DFT results

According to r²SCAN+rVV10, the reaction O-SiMe2(NMe2)* + N2O → O-SiMe(NMe2)(OMe)* + N2 (oxidant's insertion; following O-H* + SiMe2(NMe2)2 → O-SiMe2(NMe2)* + HNMe2; the grafted Si is bonded to one O of the surface) on hydroxylated α-cristobalite SiO2(101) with 4.9 single silanols per nm² (lateral cell area of 1.63 nm²) (remark: not checked against measurements) has an adsorption energy before reaction, E(adsorbed) − E(separated) of -0.29 eV, an energy of the separated products relative to the separated reactants of -2.90 eV, a reaction energy for the lowest-energy site found, between separated reactants and separated products of -3.04 eV, a pre-desorption reaction energy, from separated reactants to adsorbed products of -3.06 eV and an energy cost of desorbing the gaseous product from the surface of 0.16 eV.